HSE06 predicts that an O vacancy near the interface of monoclinic ZrO2(001) on amorphous SiO2 (0.6 Å into the amorphous SiO2 from interface 2, at a site bonded to 1 Si + 1 Zr) (remark: one site in one model; a metastable level; this method missed its lab check; includes rebonding) has a vertical level above valence band of monoclinic ZrO2 (charge +1 to 0) of 5.00 eV, a relaxation energy after the vertical transition (charge +1 to 0) of 1.78 eV, a vertical level above valence band of monoclinic ZrO2 (charge 0 to +1) of 1.44 eV, a relaxation energy after the vertical transition (charge 0 to +1) of 1.78 eV and a mass-weighted displacement ΔQ between the charge states (+1/0) of 5.4 amu^½ Å.